Calculated properties

According to PET-OMAD-S (machine-learned potential), ScTaC2 in Fd-3m has a volume of 11.4 Å³ per atom.